Crystal & Space group & System & Method & Remark & Result & experimental value \\
\hline
CuInSnSe₄ & I4̄ & - & r2SCAN+rVV10 & - & weighted surface energy of the Wulff shape 0.52 J/m²; fraction of the Wulff shape covered by the predominant {hkl} family 32 %; flatness of the crystal's equilibrium form 1.69; elongation of the Wulff polyhedron 1; sphericity of the equilibrium crystal shape 0.90; formation energy at a particle size of 5 nm -0.367 eV per atom & - \\
CsNa₃In₄Te₈ & P4/mcc & - & r2SCAN+rVV10 & - & weighted surface energy of the Wulff shape 0.31 J/m²; fraction of the Wulff shape covered by the predominant {hkl} family 34 %; flatness of the crystal's equilibrium form 1; elongation of the Wulff polyhedron 2.14; sphericity of the equilibrium crystal shape 0.88; formation energy at a particle size of 5 nm -0.683 eV per atom & - \\
Zr₂Si₂SeS & P4mm & - & DFT-r2SCAN & - & weighted surface energy of the Wulff shape 0.53 J/m²; fraction of the Wulff shape covered by the predominant {hkl} family 74 %; flatness of the crystal's equilibrium form 5.77; elongation of the Wulff polyhedron 1; sphericity of the equilibrium crystal shape 0.59; formation energy at a particle size of 5 nm -1.149 eV per atom & - \\
CsTi₂₄B₂₄O₈N₈ & P6̄m2 & - & r2SCAN+rVV10 & - & weighted surface energy of the Wulff shape 0.77 J/m²; fraction of the Wulff shape covered by the predominant {hkl} family 80 %; flatness of the crystal's equilibrium form 8; elongation of the Wulff polyhedron 1; sphericity of the equilibrium crystal shape 0.50; formation energy at a particle size of 5 nm -1.620 eV per atom & - \\
Ta₃PtGa₂C & Fd3̄m & - & DFT-r2SCAN & - & weighted surface energy of the Wulff shape 2.37 J/m²; flatness of the crystal's equilibrium form 1; elongation of the Wulff polyhedron 1; sphericity of the equilibrium crystal shape 0.97; formation energy at a particle size of 5 nm -0.419 eV per atom & - \\
CsHf₁₁Bi₃ & P3̄m1 & - & r2SCAN+rVV10 & - & weighted surface energy of the Wulff shape 0.39 J/m²; fraction of the Wulff shape covered by the predominant {hkl} family 83 %; flatness of the crystal's equilibrium form 8.46; elongation of the Wulff polyhedron 1; sphericity of the equilibrium crystal shape 0.48 & - \\
Zr₃Zn₃N & Fd3̄m & - & DFT-r2SCAN & - & weighted surface energy of the Wulff shape 1.89 J/m²; flatness of the crystal's equilibrium form 1; elongation of the Wulff polyhedron 1; sphericity of the equilibrium crystal shape 0.98; formation energy at a particle size of 5 nm -0.621 eV per atom & - \\
Rb₂MgSnSe₄ & I4̄2m & - & r2SCAN+rVV10 & - & weighted surface energy of the Wulff shape 0.40 J/m²; fraction of the Wulff shape covered by the predominant {hkl} family 42 %; flatness of the crystal's equilibrium form 1; elongation of the Wulff polyhedron 1.98; sphericity of the equilibrium crystal shape 0.89; formation energy at a particle size of 5 nm -1.085 eV per atom & - \\
Ba₂B₂O₅ & P2₁/c & - & DFT-r2SCAN & with most of the surface rearranged & weighted surface energy of the Wulff shape 0.52 J/m²; fraction of the Wulff shape covered by the predominant {hkl} family 41 %; flatness of the crystal's equilibrium form 1.61; elongation of the Wulff polyhedron 1.24; sphericity of the equilibrium crystal shape 0.80; formation energy at a particle size of 5 nm -2.896 eV per atom & - \\
CsGe₄Nb₁₆Te₁₆ & P4/m & - & r2SCAN+rVV10 & - & weighted surface energy of the Wulff shape 0.20 J/m²; fraction of the Wulff shape covered by the predominant {hkl} family 63 %; flatness of the crystal's equilibrium form 1; elongation of the Wulff polyhedron 7.4; sphericity of the equilibrium crystal shape 0.64; formation energy at a particle size of 5 nm -0.566 eV per atom & - \\
Mn₁₂Al₁₄Pb₃ & P4/mmm & - & DFT-r2SCAN & - & weighted surface energy of the Wulff shape 0.70 J/m²; fraction of the Wulff shape covered by the predominant {hkl} family 67 %; flatness of the crystal's equilibrium form 4.14; elongation of the Wulff polyhedron 1 & - \\
TiO₂ & C2/m & - & DFT-r2SCAN & - & weighted surface energy of the Wulff shape 0.43 J/m²; fraction of the Wulff shape covered by the predominant {hkl} family 56 %; flatness of the crystal's equilibrium form 2.34; elongation of the Wulff polyhedron 1.07; sphericity of the equilibrium crystal shape 0.75; formation energy at a particle size of 5 nm -3.214 eV per atom & TiO2 (rutile, P42/mnm): mean surface energy = 2.2 J/m² (calorimetry) \\
Na2Zn11S12 & P-4m2 & face: (1 1 12) & r2SCAN+rVV10 & - & weighted surface energy of the Wulff shape 0.58 J/m²; fraction of the Wulff shape covered by the predominant {hkl} family 37 %; flatness of the crystal's equilibrium form 1.74; elongation of the Wulff polyhedron 1; sphericity of the equilibrium crystal shape 0.87; formation energy at a particle size of 5 nm -0.905 eV per atom & - \\
CdZn₁₅ & P6̄m2 & face: (0 0 1) & r2SCAN+rVV10 & - & weighted surface energy of the Wulff shape 0.78 J/m²; fraction of the Wulff shape covered by the predominant {hkl} family 45 %; flatness of the crystal's equilibrium form 1.65; elongation of the Wulff polyhedron 1; sphericity of the equilibrium crystal shape 0.87; formation energy at a particle size of 5 nm 0.124 eV per atom & - \\
HfZr₂Ge₃Sb₂Te & P4/nmm & - & r2SCAN+rVV10 & - & weighted surface energy of the Wulff shape 0.64 J/m²; fraction of the Wulff shape covered by the predominant {hkl} family 68 %; flatness of the crystal's equilibrium form 4.28; elongation of the Wulff polyhedron 1; sphericity of the equilibrium crystal shape 0.66; formation energy at a particle size of 5 nm -0.562 eV per atom & - \\
TiS₂ & C2/m & - & r2SCAN+rVV10 & - & weighted surface energy of the Wulff shape 0.30 J/m²; fraction of the Wulff shape covered by the predominant {hkl} family 39 %; flatness of the crystal's equilibrium form 1.91; elongation of the Wulff polyhedron 1.73; sphericity of the equilibrium crystal shape 0.78; formation energy at a particle size of 5 nm -1.383 eV per atom & - \\